Simulation summary

famatinite-type Ga0.75Al0.25As, +2% uniaxial strain along [100] by GFN1-xTB (tight binding) -> wavenumber of the lowest-lying optical phonon at the Brillouin zone centre (negative if imaginary) 59.77 1/cm
ordered Sc0.5In0.25Ga0.25N (space group P2/m, no. 10) by r2SCAN (remark: doubtful: it includes the strain energy of another functional's geometry) -> ΔH_f -1.1 eV/atom
AlAs4In6Sb3 (space group R3m, no. 160), +2% biaxial strain in the (0001) plane, other dimensions held by PBE -> average nearest-neighbour interatomic distance 2.723 Å, smallest first-neighbour distance of arsenic 2.690 Å, d_max from As to its first coordination shell 2.763 Å
B4N3P (space group P-6m2, no. 187) by PBE+D3(BJ) -> ΔH_f -0.2 eV/atom
indium manganese chloride InMnCl3 (space group R3m, no. 160) by PBEsol (remark: not the ground state; doubtful) -> orientationally averaged effective hole mass (harmonic average) 0.525 mₑ
ZrO2 (space group P42/nmc), +2.4% uniaxial strain along [110] by PBEsol -> effective mass of electrons 0.74 mₑ
ordered Zr0.5Hf0.5S2 (space group R-3m, no. 166), on the lattice of ZrTiS4 by PBEsol -> density of states N(E) averaged over approximately E_F ± 0.2 eV 0.262 states/eV per atom
strontium lithium silicide SrLi2Si2 (space group I4/mmm, no. 139) by PBE+D3(BJ) -> calculated energy band gap 0.0 eV
YBaCuFeO5 (space group P4mm) by PBE -> total magnetic moment per atom 0.5 Bohr magnetons per atom
GaIn7NSb7 (space group Cm, no. 8) by PET-OMat-S (machine-learned potential) -> Hill-averaged shear modulus G_H 17.75 GPa, modulus of elasticity (Hill average) 46.11 GPa
CGe2 (space group P-3m1, no. 164) by LDA -> density of states N(E) averaged over approximately E_F ± 0.2 eV 0.251 states/eV per atom
ordered SnS0.5Se0.5, atomically thin sheet, on the lattice of Ge2SSe by PBEsol -> calculated minimum vertical band gap 1.230 eV
ordered Hf0.5Zr0.5O2 (space group P-4m2, no. 115), +1.5% biaxial strain in the (001) plane by HSE06@PBE -> calculated minimum vertical band gap 6.099 eV
LiAlTi2O6 (space group Pmm2), at 3 GPa by PBE (remark: doubtful) -> effective mass of electrons 2.35 mₑ
titanium hafnium molybdenum carbide Ti2HfMoC4 (space group P2/m, no. 10) by optB86b-vdW -> mean atomic volume 11 Å³/atom
ordered Sc0.5In0.5N (space group P4/mmm, no. 123) by PBEsol -> Hill-averaged shear modulus G_H 120.8 GPa, modulus of elasticity (Hill average) 300.1 GPa, C11 381.5 GPa, C12 83.49 GPa, C13 127.0 GPa